formula; space group; system; method; remark; result; measured
FeNiS2Tl(100) surface; I-4m2, No. 119; d_slab = 3.7 Å; DFT (PBEsol); not the ground state; "density of states within about 0.2 eV of the Fermi level 0.853 states/eV per atom; spin polarisation near the Fermi level -51.83 %; largest spin moment on one atom 2.006 μB"; -
baddeleyite (zirconia); -; neutral vacant Zr site (Va_Zr), 24-atom supercell; DFT (PBE); -; "net spin moment of the cell 2 μB; largest spin moment on one atom 0.433 μB"; -
As2In6P3Sb; P31m, No. 157; Pb dopant on an In site (Pb_In) (next to 1 As and 3 P), 16.7% Pb-doped; DFT (PBEsol); doubtful; "net spin moment of the cell 0.032 μB; largest spin moment on one atom 0.003 μB"; -
halite (sodium chloride); -; (110) surface, d_slab = 15.8 Å; revPBE; doubtful: it includes the strain energy of another functional's geometry; surface energy 0.24 J/m2; NaCl (Fm-3m): surface energy = 0.3 J/m² (in air, splitting)
BrPSi; C2, No. 5; -; rev-vdW-DF2; -; "lattice constant a 7.577 Å; lattice constant b 11.27 Å; lattice constant c 4.884 Å; density 2.893 g/cm³; mean distance to the nearest neighbour 2.272 Å; mean distance from Si to its 2 nearest neighbours 2.158 Å"; -
cobalt(001) surface; Fd-3m, No. 227; d_slab = 4.3 Å; DFT (PBE); -; magnetic moment 1.78 μB/atom; -
STeW; C2/m, No. 12; two-dimensional structure, 2 ML; PET-MAD-S 1.6+D3(BJ) (machine-learned potential); -; cleavage energy 0.40 J/m2; -
La2S2Se2Sr; Cc, No. 9; P dopant on a S site (P_S) (site 1 of 2), 25% P-doped; hybrid DFT (HSE06); doubtful: a missing or small moment may come from starting with too little spin, or none; "calculated widest gap near the Fermi level 1.336 eV; calculated gap between filled and empty levels 0.000 eV; net spin moment of the cell 0.000 μB; largest spin moment on one atom 0.000 μB"; -
AlGaN2(11-20) surface; R3m, No. 160; d_slab = 7.8 Å; DFT (PBEsol); -; "mean distance to the nearest neighbour 1.858 Å; distance between the film's outermost nuclei 6.409 Å; shortest distance between two atoms 1.793 Å"; -
F10MgV2Zn; C2, No. 5; -; LDA+U; -; magnetic moment 0.29 μB/atom; -
TiCrN2; P4/mmm; (110) surface, 6.3 Å film; DFT (PBE); -; "density of states within about 0.2 eV of the Fermi level 0.365 states/eV per atom; spin polarisation near the Fermi level 24.23 %; largest spin moment on one atom 2.518 μB"; -
AlGa2InO6; R3, No. 146; -; DFT (PBE); -; calculated band gap 2.74 eV; -
In2PSb; R3m; neutral Sb interstitial, 28-atom cell; DFT (r2SCAN); -; density of states within about 0.4 eV of the Fermi level 0.114 states/eV per atom; -
Cd2HgMg2S5; R3m, No. 160; -; PET-MAD-S 1.6 (machine-learned potential); -; bulk modulus 58 GPa; -
antifluorite lithium oxide(111) surface; -; d_slab = 10.7 Å; PBE+D3; -; electron affinity 0.80 eV; -
antimony tribromide; C2/m, No. 12; two-dimensional structure, 1L; vdW-DF; -; ionization potential 7.14 eV; -
titanium monosilicide(100) surface; Cmmm, No. 65; d_slab = 10.9 Å; DFT (PBEsol); -; calculated band gap 0.00 eV; bulk TiSi (Pnma): band gap = 0 eV (metallic, no gap)
AlSc2; -; slab cut parallel to the (11-20) plane, thickness ≈ 7 Å, Zr substituted for the outermost Sc; DFT (LDA); -; work function 4.24 eV; -
ThTiB4; Cmmm; La substituting for Th, 1 in 4; r2SCAN+SOC; doubtful: it includes the strain energy of another functional's geometry; substitution energy 0.91 eV; -
HfZrO4; P21; (100) surface, 5.0 Å film; DFT (PBEsol); -; electron affinity 3.91 eV; -
C40 chromium disilicide; -; -; LAK; -; "calculated widest gap near the Fermi level 0.733 eV; calculated gap between filled and empty levels 0.733 eV"; band gap = 0.3 eV (300 K)
CaH2O2; -; sheet; HSE06@PBE; -; ionization potential 6.36 eV; -
D019 Cd3Mg; P63/mmc, No. 194; In dopant on a Cd site (In_Cd), substituted fraction x = 1/18; PET-MAD-S 1.6 (machine-learned potential); doubtful: it relaxed to a cell whose proportions differ from the given one's by over 8%; substitution energy 0.11 eV; -
TiTa2NbAl12; Pmmm; neutral Al-on-Ta antisite, 32-atom cell, from the pure elements; SCAN; doubtful: it includes the strain energy of another functional's geometry; formation energy 2.23 eV; -